First-principles data

* Li4Sr3Si2N6 (C2/m), neutral Si vacancy, 45-atom cell: HLE16 net spin moment of the cell 4 μB, largest spin moment on one atom 0.839 μB